{"compound": "tetragonal GeNSc3", "space_group": "P4/mbm, #127", "system": "(101) surface plane, 5.3 Å thin film", "method": "PBEsol", "work function φ [eV]": 2.95}
{"compound": "tetragonal Cr4NiV5", "space_group": "P4/mmm, #123", "method": "r2SCAN", "unit cell dimension a [Å]": 2.909, "lattice parameter c [Å]": 14.33, "theoretical density [g/cm^3]": 7.143, "average nearest-neighbor distance ⟨dNN⟩ [Å]": 2.490, "minimum interatomic distance [Å]": 2.453}
{"compound": "hexagonal CoGeNi", "space_group": "P-62m, #189", "system": "(10-10) surface plane, 17.1 Å thin film", "method": "r2SCAN", "total magnetic moment per atom [μB/atom]": 0.42}
{"compound": "orthorhombic N2Sc4Te3", "space_group": "Pnma, #62", "system": "substitutional Y impurity at the Sc site (9-fold site), 1-in-16 replacement", "method": "HSE06", "calculated widest band gap in the vicinity of the Fermi level [eV]": 1.824, "calculated energy separation between the highest filled and lowest empty states [eV]": 1.824}
{"compound": "In2Al2AsSb3", "space_group": "Cm", "system": "neutral As-on-In antisite (site 1 of 4), 48-atom cell, from the pure elements", "method": "r2SCAN+rVV10", "E_f [eV]": 1.45}
{"compound": "tetragonal MgMnPd6", "space_group": "I4mm, #107", "method": "PET-OMat-S (machine-learned potential)", "volume [Å³/atom]": 15.4}
{"compound": "Sn2Si6C7Ge", "space_group": "Cm", "system": "neutral Sn-on-Si antisite (site 4 of 6), 32-atom cell, from the pure elements", "method": "PET-OMAD-S (machine-learned potential)", "E_f [eV]": 2.04}
{"compound": "tetragonal AlCaPt2Sc", "space_group": "I-4m2, #119", "method": "r2SCAN+rVV10", "DOS near EF (about ±0.4 eV) [states/eV per atom]": 0.525}